Calculated properties

- TiMnO3 (R3c), -0.8% biaxial strain in the (0001) plane: MACE-MPA-0 (machine-learned potential) E_strained − E_unstrained 1.512 meV per atom, mean biaxial stress (tension positive) -2.661 GPa
- ZrCrSi4C6 (Pmm2), -2% uniaxial strain along [001]: PET-OMat-S (machine-learned potential) E_strained − E_unstrained 3.054 meV per atom, uniaxial stress σ (positive in tension) -4.248 GPa
- tetragonal TiW2Mn (P4/nmm), +1.2% (001) biaxial strain: SevenNet-l3i5 (machine-learned potential) E_strained − E_unstrained 2.945 meV per atom, mean biaxial stress (tension positive) 2.678 GPa
- monoclinic Y4ZnPdAu2Al8 (Cm), [001] axis strained uniaxially by -3%: PET-OMat-S (machine-learned potential) E_strained − E_unstrained 7.842 meV per atom, uniaxial stress σ (positive in tension) -4.323 GPa
- SrCuInS3 (Cmcm), -1.5% uniaxial strain along [001]: DFT-r2SCAN E_strained − E_unstrained 1.159 meV per atom, uniaxial stress σ (positive in tension) -1.134 GPa
- monoclinic ordered In0.5Ga0.25Al0.25Sb0.5As0.5 (Cm), [001] axis strained uniaxially by -1.6%: PET-OMat-S+D3(BJ) (machine-learned potential) E_strained − E_unstrained 1.640 meV per atom, uniaxial stress σ (positive in tension) -1.123 GPa
- monoclinic ordered PbS0.2Se0.8 (C2/m), +1% (001) biaxial strain: DFT-r2SCAN E_strained − E_unstrained 1.719 meV per atom, mean biaxial stress (tension positive) 0.976 GPa
- monoclinic In5Sn2 (C2/m), [100] axis strained uniaxially by +1%: MACE-MPA-0 (machine-learned potential) E_strained − E_unstrained 0.065 meV per atom, uniaxial stress σ (positive in tension) 0.065 GPa
- Cu2HgSnSSe3 (Cm), -0.5% uniaxial strain along [001]: vdW-DF-cx E_strained − E_unstrained 0.092 meV per atom, uniaxial stress σ (positive in tension) -0.233 GPa
- HfSiO4 (I41/amd), -0.5% biaxial strain in the (001) plane: DFT-PBEsol E_strained − E_unstrained 0.779 meV per atom, mean biaxial stress (tension positive) -2.097 GPa
- Au, +1.5% (111) biaxial strain: DFT-PBEsol (remark: doubtful) E_strained − E_unstrained 2.641 meV per atom
- monoclinic Co4Cu5Ni (P2/m), +1.6% uniaxial deformation along [100], cell otherwise fixed: EAM (force field) E_strained − E_unstrained 2.109 meV per atom, uniaxial stress σ (positive in tension) 3.437 GPa
- rhombohedral Zr4N3 (R3m), +0.8% (0001) biaxial strain: MACE-MPA-0 (machine-learned potential) E_strained − E_unstrained 1.912 meV per atom, mean biaxial stress (tension positive) 2.716 GPa
- Pd4Cu3Sn2 (C2/m), -2% biaxial strain in the (100) plane: SevenNet-l3i5 (machine-learned potential) E_strained − E_unstrained 6.372 meV per atom, mean biaxial stress (tension positive) -3.308 GPa
- chalcopyrite ZnSnAs2, +1.5% (001) biaxial strain: N12 E_strained − E_unstrained 2.832 meV per atom, mean biaxial stress (tension positive) 1.279 GPa
- monoclinic Mo3PtS7Te (Pm), +2.4% uniaxial deformation along [100], cell otherwise fixed: rev-vdW-DF2 E_strained − E_unstrained 5.126 meV per atom, uniaxial stress σ (positive in tension) 3.532 GPa
- cubic Ba3BiO (Pm-3m), +2% (111) biaxial strain: PET-OMat-S (machine-learned potential) E_strained − E_unstrained 5.191 meV per atom, mean biaxial stress (tension positive) 1.209 GPa
- rhombohedral ordered HgSe0.8Te0.2 (R3m), +3% biaxial strain in (0001), no Poisson relaxation: Stillinger-Weber (force field) E_strained − E_unstrained 17.46 meV per atom, mean biaxial stress (tension positive) 3.047 GPa
- rhombohedral USn (R-3m), [0001] axis strained uniaxially by +2.4%: DFT (LDA) (remark: doubtful) E_strained − E_unstrained 7.342 meV per atom
- rhombohedral Sb4Te3 (R-3m), [11-20] axis strained uniaxially by -4.5%: r²SCAN+D4 E_strained − E_unstrained 11.16 meV per atom, uniaxial stress σ (positive in tension) -2.525 GPa
- trigonal Cu2HfP2 (P-3m1), -1% (0001) biaxial strain: PET-OMAD-S (machine-learned potential) E_strained − E_unstrained 2.291 meV per atom, mean biaxial stress (tension positive) -2.537 GPa
- HFeOSe (Pm), -3% biaxial strain in the (010) plane, other dimensions held: PET-OMat-S (machine-learned potential) (remark: doubtful: it relaxed to a cell whose proportions differ from the given one's by over 8%) E_strained − E_unstrained 4.752 meV per atom, mean biaxial stress (tension positive) -1.836 GPa
- cubic Zr3AlC (Pm-3m), +1% (001) biaxial strain: PET-OMat-S (machine-learned potential) E_strained − E_unstrained 3.013 meV per atom, mean biaxial stress (tension positive) 2.584 GPa
- AlB2-type PuB2, [0001] axis strained uniaxially by +2%: PET-OMat-S (machine-learned potential) (remark: not the ground state) E_strained − E_unstrained 2.754 meV per atom, uniaxial stress σ (positive in tension) 3.277 GPa